Simulation summary

hexagonal Hf (space group P63/mmc), Ag(i) diffusion by RPBE on r²SCAN geometries (remark: the same calculation in r2SCAN missed its lab check) => maximum saddle-point energy along the path, referenced to the guest atom on a substitutional site 3.25 eV
hexagonal Zr (space group P63/mmc), Ir(i) diffusion by RPBE on r²SCAN geometries (remark: the same calculation in r2SCAN missed its lab check; a lower path may be missing) => maximum saddle-point energy along the path, referenced to the guest atom on a substitutional site 1.17 eV